First-principles data

the reaction Ru(Me-amd)2* → Ru(Me-amd)* + Me-amd* on Al/Ru-terminated RuAl(110) (Me-amd: N,N'-dimethylacetamidinate) was studied in r2SCAN+rVV10//rev-vdW-DF2 (remark: this method puts whole depositions too far uphill; the slab's lower magnetic state isn't used), where its reaction energy with each species adsorbed separately equals 0.65 eV.
Within r2SCAN, the (Ge)(O)(Si)Si dangling-bond center, with the DB on the central Si, near the SiO₂/Si₀.₅Ge₀.₅(001) interface (Si₀.₅Ge₀.₅ coherently strained to Si) (0.7 Å into the Si0.5Ge0.5 from interface 2, total charge 0, reaction: Si• + HF → Si-F + H) (remark: one path at one site in one model; the released atom ends up bonded, not free; an end point may not be fully relaxed; the path dips below its end; not checked against measurements) is found to have an energy of the reaction-path end point relative to the neutral dangling bond and HF at infinite separation of -0.76 eV.
the reaction O2* → 2 O* on Si-terminated HfSi(210) (axes b < c < a) was studied in RPBE//rev-vdW-DF2 (remark: not checked against measurements), where its reaction energy with each species adsorbed separately equals -5.25 eV.
Within BEEF-vdW on rev-vdW-DF2 geometries, an ordered monolayer of the phosphonic acid C10H6F17O3P (R-PO(OH)2 → RPO3* + H2, R = 1H,1H,2H,2H-perfluorodecyl) on clean Al(111) (3.63 molecules per nm², 1 per cell) (remark: not checked against measurements) is found to have a φ (uncoated substrate) of 4.29 eV.
Within HSE06, a Mn_Hf center in hafnon (hafnium silicate) (charge -1, spin 2, about C2v symmetry, nucleus: Si with 4 O at 1.61 to 1.63 Å, 2.85 Å from the atom with the most spin) (remark: the isotropic part lacks core polarization) is found to have a ²⁹Si Fermi contact term of 0.32 MHz and a ²⁹Si anisotropic hyperfine parameter b (with A∥ = a + 2b) of -0.62 MHz.
Within PBEsol, Hf/Nb(110), single adatom at a close-packed step is found to have an energy change for attachment to the step from the lower terrace, relative to the terrace site of -1.310 eV.
Within DD-RSH-CAM, Sb on Cd's site in Mg3CdTe4 (space group P-43m) (an ordered alloy) (remark: spin-orbit coupling matters here, and is left out) is found to have a (+/2+) double donor level above the valence band of 0.54 eV, a (+/2+) double donor level below the conduction band of 2.81 eV, a (0/+) donor level above the valence band of 1.98 eV, a donor ionization energy (0/+) of 1.38 eV, an acceptor ionization energy (-/0) of 2.44 eV and a (-/0) acceptor level below the conduction band of 0.92 eV.
Within rev-vdW-DF2, the H₂/CoAl(110) adsorption system (Al/Co-terminated, 7.7 CH₃/nm² preadsorbed) (0.91 nm² cell) (remark: it may split as it lands) is found to have a net atoms-in-molecules (AIM) charge of the adsorbate of 0.00 e, a work function change upon adsorption, ΔΦ of -0.02 eV and a maximum harmonic vibrational wavenumber of the adsorbate of 4274 cm-1.
Within LAK on r2SCAN geometries, an O atom (bonded to 3 Ga; 2.87 Å from the defect) (the higher in coupling of 2 such) at an O vacancy holding one H (charge +1; as H on metal; the missing O was bonded to 3 Ga and 1 Zn; nearest metals Ga at 1.7 Å, Ga at 2.1 Å, Ga at 2.3 Å, Zn at 2.8 Å and Ga at 3.5 Å) in gallium zinc oxide (amorphous, 5 Ga per 1 Zn) (remark: such values missed their lab check; a learned potential made the glass) is found to have an oxygen-17 quadrupolar coupling C_Q of 5.84 MHz.
A Ga atom (bonded to 4 O; 3.76 Å from the defect) at an O vacancy (charge 0; the missing O was bonded to 3 In and 1 Ga; nearest metals Ga at 1.5 Å, In at 2.0 Å, In at 2.4 Å, In at 2.5 Å and Ga at 3.5 Å) in amorphous In-Ga oxide (In:Ga = 1:1) was studied in LAK on r2SCAN geometries (remark: such values missed their lab check; a learned potential made the glass), where its ⁷¹Ga quadrupolar coupling constant C_Q equals 25.1 MHz.
Within harmonic transition-state theory on RPBE//rev-vdW-DF2, the reaction Sc(Me-amd)3* → Sc(CH3NC(CH3)NCH2)(Me-amd)2* + H* on Al/Sc-terminated Al3Sc(111) precovered with 2.0 Me-amd per nm² (2.03 nm² cell, Me-amd: N,N'-dimethylacetamidinate) (remark: the layer rearranges into a higher form than its reference, and a lower one may exist; may be too fast, as any rise to the separated fragments isn't counted; the reactant is unbound in this method, so this means little) is found to have a log10 of the forward rate constant in s⁻¹ at 200 °C of -23.6, a log10 of the forward rate constant in s⁻¹ at 300 °C of -17.9 and a log10 of the forward rate constant in s⁻¹ at 400 °C of -14.0.
A surface O atom (bonded to H and Si, and to Mn of the adsorbate; level with the adsorbate-free surface's top heavy atom) beside the adsorbed product of the step O-H* + Mn(EtCp)2 → O-Mn(EtCp)* + EtCpH on low-cristobalite SiO₂ (101) facet terminated by single silanols at 4.9/nm² (coverage 0.61 per nm²) was studied in r2SCAN+rVV10 (remark: the product may have lower forms), where its O–H bond length equals 0.96 Å, its O–Si bond length equals 1.65 Å and its surface–adsorbate O–Mn bond length equals 2.36 Å.
Within ωB97X-D3(BJ), the bimolecular gas-phase insertion step SiHCl + WO₂Cl₂ → WO₂(SiHCl₂)Cl is found to have a q_Hirshfeld(W) in the product of 0.67 e and a q_Hirshfeld(Si) in the product of 0.26 e.
an extra B atom in amorphous TaN (in one cell, at the highest saddle of the easiest endless path, with nearby atoms N 1.39, Ta 2.13, Ta 2.33, Ta 2.36 Å away, without zero-point energy) was studied in RPBE on rescaled r2SCAN geometries (remark: not checked against measurements; the glass itself settled at a site, which makes this unsure; a most stable site has a host atom moved to another place, and a lower one may have been missed; for H in metallic glasses such barriers are mostly above the measured ones; a learned potential made the glass), where its diffusion activation energy equals 3.09 eV.
solid ruthenium formation via RuF₅(g) + 5/2 H₂O(g) → Ru(s) + 5/4 O₂(g) + 5 HF(g) was studied in CCSD(T) with measured sublimation enthalpies, where its reaction enthalpy at 298 K equals 0.16 eV.
the protolytic cleavage of a ligand from WBr₅ by HN(CH₃)₂ yielding W(N(CH₃)₂)Br₄ and HBr in the gas phase was studied in ωB97X-D3(BJ), where its ΔS of reaction at 1 bar and 298 K equals -15.4 J/(mol K) and its ΔZPE of reaction equals -12.9 kJ mol⁻¹.